Computed values

DFT-r2SCAN predicts that tetragonal WPd2 intermetallic (#139) has a density of 14.53 g/cm³, an energy above competing phases of 202 meV/atom, a cohesive energy of 5.27 eV/atom and a states at Fermi level of 0.34 per eV per atom. r²SCAN+rVV10 gives cubic Mg6SbAsN2 (#225) a density of 3.96 g/cm³, an energy above competing phases of 10 meV/atom and a cohesive energy of 3.48 eV/atom. DFT-r2SCAN predicts that Heusler MnPd2Ge (#225) has a density of 9.53 g/cm³, an energy above competing phases of 63 meV/atom, a cohesive energy of 4.25 eV/atom and a states at Fermi level of 0.41 per eV per atom. DFT-r2SCAN gives tetragonal BaRh8Ga6Bi2 intermetallic (#129) a density of 10.12 g/cm³, an energy above competing phases of 8 meV/atom, a cohesive energy of 4.61 eV/atom and a states at Fermi level of 0.31 per eV per atom. DFT-r2SCAN predicts that RaCa2La9Cu6N12 (Amm2) has a density of 6.65 g/cm³, an energy above competing phases of 46 meV/atom, a cohesive energy of 5.10 eV/atom and a states at Fermi level of 0.22 per eV per atom. DFT-r2SCAN predicts that Ti11N13 (Fmmm) has a density of 4.89 g/cm³, a cohesive energy of 6.52 eV/atom and a states at Fermi level of 0.226 per eV per atom. DFT-r2SCAN gives orthorhombic tungsten aluminum germanide (W6AlGe) (#51) a density of 16.09 g/cm³, an energy above competing phases of 33 meV/atom, a cohesive energy of 6.92 eV/atom and a states at Fermi level of 0.21 per eV per atom. r²SCAN+D4 gives monoclinic Bi2TeF4 (#8) a density of 7.71 g/cm³. Experimentally, MgB2 (P6/mmm) has a density of 2.6 g/cm³ and a cohesive energy of 323.3 kcal/mol (derived from formation enthalpy at 298 K). DFT-r2SCAN predicts that hexagonal magnesium diboride has a density of 2.66 g/cm³, an energy above competing phases of -29 meV/atom, a cohesive energy of 4.88 eV/atom and a states at Fermi level of 0.22 per eV per atom. r²SCAN+rVV10 predicts that monoclinic B2TeF6 (#4) has a density of 2.85 g/cm³ and a cohesive energy of 4.91 eV/atom. DFT-r2SCAN gives tetragonal Ba2Sr3O9 (#139) a density of 5.14 g/cm³, an energy above competing phases of 51 meV/atom and a cohesive energy of 4.67 eV/atom. DFT-r2SCAN gives Ce3SbN (P63/mmc) a density of 7.68 g/cm³, a cohesive energy of 5.06 eV/atom and a states at Fermi level of 1.19 per eV per atom. DFT-r2SCAN gives tetragonal Co2Pt9 intermetallic (#139) a density of 19.37 g/cm³, an energy above competing phases of 29 meV/atom, a cohesive energy of 5.58 eV/atom and a states at Fermi level of 1.06 per eV per atom. DFT-r2SCAN gives trigonal hafnium tantalum mercury boride (Hf4Ta3Hg2B12) (#164) a density of 12.74 g/cm³, a cohesive energy of 6.71 eV/atom and a states at Fermi level of 0.229 per eV per atom. r²SCAN+rVV10 predicts that triclinic barium hafnium sulfide (Ba11Hf5S23) (#2) has a density of 4.86 g/cm³, an energy above competing phases of 28 meV/atom and a cohesive energy of 5.44 eV/atom. DFT-r2SCAN predicts that trigonal ScBO (#164) has a density of 3.22 g/cm³, a cohesive energy of 6.48 eV/atom and a states at Fermi level of 0.093 per eV per atom. DFT-r2SCAN predicts that tetragonal strontium magnesium tin oxide (SrMgSn2O6) (#137) has a density of 6.09 g/cm³, an energy above competing phases of 52 meV/atom and a cohesive energy of 5.03 eV/atom. r²SCAN+rVV10 predicts that monoclinic barium lead zirconium sulfide (BaPbZr2S6) (#11) has a density of 4.95 g/cm³ and a cohesive energy of 5.29 eV/atom. DFT-r2SCAN predicts that tetragonal Zr2ScCsSbTe (#99) has a density of 5.79 g/cm³, an energy above competing phases of 145 meV/atom, a cohesive energy of 4.30 eV/atom and a states at Fermi level of 0.13 per eV per atom. DFT-r2SCAN gives MgZrO3 (R-3) a density of 4.68 g/cm³, an energy above competing phases of 70 meV/atom and a cohesive energy of 6.55 eV/atom. Experimentally, ZrGeTe (tetragonal, P4/nmm) has a density of 7.66 g/cm³ (X-ray density). r²SCAN+rVV10 predicts that tetragonal ZrGeTe (#129) (without spin polarization) has a density of 7.07 g/cm³, a cohesive energy of 5.10 eV/atom and a states at Fermi level of 0.177 per eV per atom. DFT-r2SCAN gives trigonal PbGe2O6 (#162) a density of 7.67 g/cm³, an energy above competing phases of 5 meV/atom and a cohesive energy of 4.61 eV/atom. DFT-r2SCAN gives hexagonal tantalum gallium carbide (Ta3GaC2) (#194) a density of 13.44 g/cm³, an energy above competing phases of -7 meV/atom, a cohesive energy of 7.63 eV/atom and a states at Fermi level of 0.08 per eV per atom. In experiments on Ni2Si (Pnma), the density is 7.4 g/cm³ (300 K). DFT-r2SCAN gives trigonal dinickel silicide (#164) a density of 7.45 g/cm³, an energy above competing phases of 131 meV/atom, a cohesive energy of 5.06 eV/atom and a states at Fermi level of 0.50 per eV per atom.